Task: estimate the HSE03 result for a free-standing 2D crystal of Zr3TaSe8.
Answer: near-Fermi-level density of states (DOS, window half-width ≈ 0.4 eV) 0.259 states/eV per atom

Task: estimate the PET-OMat-S (machine-learned potential) result for a neutral Fe vacancy (14-fold site) in TiTa2Fe3 (space group P4/mmm) (24-atom cell, from the pure elements).
Answer: formation energy E_f 1.78 eV

Task: estimate the HSE06 result for orthorhombic Ni8AgCu4Sn3 (space group #47).
Answer: near-Fermi-level density of states (DOS, window half-width ≈ 0.4 eV) 0.285 states/eV per atom

Q: What does LDA give for a (100)-oriented tetragonal Sc4AsTe3 surface (space group #139) (8.5 Å film)?
A: The work function is 3.62 eV.

Task: estimate the r2SCAN+rVV10 result for a (001)-oriented orthorhombic BaAu2SiSe4 surface (space group #23) (12.4 Å film).
Answer: electron affinity 3.76 eV

Q: What does PBEsol give for cubic K2YO6I (space group #225)?
A: The Hill-averaged shear modulus GH is 77.74 GPa, the modulus of elasticity (Hill average) is 193.0 GPa, the C11 is 272.7 GPa, the C12 is 50.23 GPa and the C44 is 60.96 GPa.

Task: estimate the PBEsol result for hexagonal Sc4ZnN3 (space group #194).
Answer: near-Fermi-level density of states (DOS, window half-width ≈ 0.4 eV) 0.406 states/eV per atom, Hill-averaged shear modulus GH 65.94 GPa, modulus of elasticity (Hill average) 170.3 GPa, C11 290.5 GPa, C12 90.10 GPa and C13 56.51 GPa

Q: What does r2SCAN give for a neutral Cr vacancy defect in rhombohedral Nb2Cr3Si (space group #166) (24-atom cell, from the pure elements)?
A: The formation energy E_f is 2.80 eV.

Task: estimate the r2SCAN result for a (100)-oriented monoclinic Rh3Ni7 surface (space group #12) (12.7 Å film) (remark: doubtful).
Answer: work function 4.40 eV

Q: What does PBEsol give for a neutral La vacancy defect (next to 1 As, 2 S and 3 Se) in rhombohedral La8AsSe4S3 (space group #166) (32-atom cell, from the pure elements)?
A: The formation energy E_f is 3.00 eV.

Q: What does PBEsol give for tetragonal Al2Se2Te (space group #109) (remark: doubtful)?
A: The average electron effective mass is 0.38 m_0.

Q: What does r2SCAN give for a (100)-oriented tetragonal CuFeSb surface (space group #129) (7.7 Å film)?
A: The magnetic moment per atom is 0.97 μB/atom.